1. CoFeBi₂O₈ (Cmmm, No. 65), at 1.5 GPa: HSE06 largest local magnetic moment (spin contribution) 2.484 μB
2. La5PSb4 (I4/mmm), +3.6% biaxial strain in the (001) plane: PBEsol mean atomic volume 34.3 Å³/atom
3. Ga₄Al₃P₆As (R3m, No. 160), -0.5% biaxial strain in the (10-10) plane: PBEsol mean atomic volume 20.4 Å³/atom
4. La3NiN3 (P4/mmm): PBEsol enthalpy of formation -1.23 eV/atom